| Formula | Symmetry | System | Functional | Remark | Highest phonon wavenumber at q = 0 (without LO–TO splitting) [cm^-1] |
|---|---|---|---|---|---|
| Bi1 K2 Li4 Sb1 | Pmm2 | [001] axis strained uniaxially by -2.25% | PBEsol | without LO-TO splitting | 385 |
| Ba2 P1 | Pnnm | - | r2SCAN | without LO-TO splitting | 190 |
| Ag1 In1 Se1 | Cmcm | - | PET-MAD-S 1.6 (machine-learned potential) | doubtful: it relaxed to a cell whose proportions differ from the given one's by over 8%; without LO-TO splitting | 195 |
| WPtNi | P4/nmm | - | PBEsol | without LO-TO splitting | 251 |
| Sr5CaAg4Zn2 | C2/m | - | PET-OMat-S (machine-learned potential) | without LO-TO splitting | 147 |
| Sc3GaO | Pm-3m | - | PBEsol | without LO-TO splitting | 534 |
| C1 Ga1 Hf1 Sc2 | P4/mmm | - | PBEsol | without LO-TO splitting | 602 |
| B2 Ga1 In1 N4 | Amm2 | [010] axis strained uniaxially by +3.6% | r2SCAN | without LO-TO splitting | 931 |
| KRhF6 | R-3 | - | PET-OMat-S (machine-learned potential) | doubtful; without LO-TO splitting | 611 |
| B2 TiRh | Pm-3m | - | PBEsol | without LO-TO splitting | 193 |
| Cl4 F4 K1 Rb3 | Amm2 | [001]–[100] shear strain: +1.8% | PBEsol | without LO-TO splitting | 427 |
| Pd5 Ru1 | P6̄2m | [112̄0] axis strained uniaxially by +3% | MACE-MPA-0 (machine-learned potential) | without LO-TO splitting | 175 |
| Co2 Ta3 W1 | Fmm2 | - | EAM (force field) | without LO-TO splitting | 315 |
| As2 Bi1 Lu3 | P3̄m1 | - | HSE06 | without LO-TO splitting | 192 |
| In2 Sn1 Te1 | I4̄2d | - | PBEsol | without LO-TO splitting | 192 |
| Ag1 Au1 In2 S4 | I4̄ | - | LDA | without LO-TO splitting | 320 |